At the r2SCAN level, Mg6Hf2N6ClF in Fm-3m shows a formation energy of -1.58 eV atom⁻¹.
According to PBEsol, Ta13Nb2 in P42/mnm has a shear modulus of 58 GPa and an elastic modulus of 160 GPa.
According to HSE06, MgPdF6 in R-3 (temperature: 300) has a lattice part of the thermal conductivity parallel to c at room temperature (Boltzmann transport theory, HSE06 hybrid DFT) of 9.95 W/m-K.
According to r2SCANh, BaCuO2 in Cmcm, orthorhombic has a theoretical direct gap Eg^dir of 2.48 eV, a theoretical band-gap energy (incl. SOC) of 2.47 eV, a volumetric mass density of 5.91 g/cm³ and a decomposition energy (negative if stable) of -26 meV per atom.
At the r2SCAN+rVV10 level, rock-salt MgS (temperature: 300, grain: 20) shows a lattice thermal conductivity along the c axis at room temperature (BTE, r2SCAN) of 19.00 W/m-K.
According to r2SCAN, LiRu7Rh4 in P-6m2, hexagonal (spin-orbit: if heavy) has a r2SCAN square-wire resistivity ρ (w = 8 nm, T = 300 K, any SOC correction included) of 11.0 μΩ-cm.
At the PBEsol level, TiOs2Be in Fm-3m, cubic shows a total magnetic moment per atom of 0.00 μB per atom.
At the r2SCAN+rVV10 level, the (010) surface of RbCeCuSe3 in Cmcm shows a γ_surf of 0.37 J/m².
According to AMSET without the carriers' screening of phonons (r2SCAN's bands fitted to HSE06's, with spin-orbit coupling), YBiTe3 in Fddd, orthorhombic (temperature: 600, bands: hse06, carriers: holes, doping: 19) has an AMSET thermopower at 600 K for 10¹⁹ cm⁻³ hole doping of 278 μV K⁻¹, a (S²σ)_max for hole doping (AMSET, T = 600 K) of 4.8 μW/(cm K²), a p-type PF_max (AMSET, best axis, 600 K) of 8.6 μW/(cm K²), a p-type power factor anisotropy at 600 K (AMSET, best-axis peak over worst-axis value at the same doping) of 10.4 and a dimensionless figure of merit at 600 K, optimized over hole concentration, for an assumed phonon thermal conductivity of 0.23.
At the HSE06 level, LaCdPO in P4/nmm, tetragonal shows a theoretical direct gap Eg^dir of 2.19 eV.
According to the Bethe-Salpeter equation (on r2SCAN's bands), monoclinic GaAlO3 in C2/m (gap: G0W0) has a BSE-calculated electron–hole binding energy of the lowest-lying spin-singlet exciton of 0.426 eV, a splitting between the lowest singlet and the lowest bright exciton of 0.000 meV, an energy spacing from the lowest singlet exciton (S1) to the first nondark one of 0.000 meV, a total oscillator strength per unit volume of the lowest-energy bright exciton of 0.84 per nm³ and a f_osc (first bright exciton, optimal polarization) of 2.5 per nm³.
At the r2SCAN level, Ti3N3F in P4/mmm shows an incompressibility of 243 GPa.
At the r2SCAN level, Zr2Se2S in Fddd, orthorhombic shows a V/N of 22.2 Å³/atom.
At the r2SCAN level, NaLaThRuAsO2Te in P4/nmm, tetragonal shows a volumetric mass density of 7.51 g/cm³, an atomisation energy per atom of 5.74 eV atom⁻¹ and a density of states at the Fermi level of 0.242 per eV per atom.
At the r2SCAN level, the (121) facet of Cu3TeS2 in Imm2, orthorhombic shows a γ_surf of 0.48 J/m².
At the r2SCAN level, CoRhAl6 in P31m, trigonal shows an incompressibility of 137 GPa.
According to r2SCAN+U, LTT La2NiO4 has a volumetric mass density of 6.95 g/cm³ and a decomposition energy (negative if stable) of 10 meV per atom. As measured, La2NiO4 (Fmmm) has a density of 7.02 g/cm³ (powder, 298 K, from literature cell parameters, X-ray density).
According to r2SCAN+U, NaNi4O8 in P63/mmc (remark: the magnetic order is undecided) has a largest local moment of 1.16 Bohr magnetons, a volume magnetization μ0M of 0.08 T, an absolute DOS spin polarization at EF of 100 % and a min(E_non-FM) − EFM of 0.0 meV per magnetic atom.
At the r2SCAN level, the (001) facet of RaAu in Pnma, orthorhombic shows a γ_surf of 0.39 J/m².
According to r2SCAN, Hf3MoAl2 in P-3m1, trigonal has a shear modulus of 70 GPa and an elastic modulus of 180 GPa.
At the AMSET without the carriers' screening of phonons (r2SCAN's bands fitted to HSE06's, with spin-orbit coupling) level, YAgCu4O8 in I-4, tetragonal (temperature: 900, bands: hse06, carriers: electrons, doping: 19) shows a μn at 900 K from AMSET of 5 cm² V⁻¹ s⁻¹, a μe (AMSET, 900 K, second-best axis) of 6 cm² V⁻¹ s⁻¹, a relative contribution of polar optical phonons to electron scattering in the pure crystal at 900 K of 90 %, an inverse electron lifetime due to polar phonons in the impurity-free crystal at 900 K of 128.2 per ps, a μn from AMSET at 900 K and 10¹⁹ electrons/cm³ of 5 cm² V⁻¹ s⁻¹ and an AMSET n-type conductivity at 900 K for n = 10¹⁹ cm⁻³ of 7 S/cm.
At the r2SCAN+rVV10 level, SiS2F12 in P-3 shows a V/N of 13.5 Å³/atom.
According to Boltzmann equation in r2SCAN+rVV10, ZnGaSnAs3 in Cm, monoclinic (temperature: 300) has a r²SCAN+rVV10 κl,avg at room temperature of 19.3 W/m-K, a r2SCAN BTE phonon thermal conductivity κph in the direction of poorest heat conduction at room temperature of 17.46 W/m-K, a ratio of maximum to minimum directional lattice thermal conductivity at room temperature from the Boltzmann transport equation with the r2SCAN functional of 1.25, a ⟨Γ/ω⟩ (phonon BTE, r2SCAN, 300 K) of 0.90 % and a relative coherence contribution to the lattice thermal conductivity at room temperature (BTE, r2SCAN) of 0.00 %.
According to r2SCAN+U, Cu2Pa4O11 in C2/c, monoclinic has an incompressibility of 138 GPa.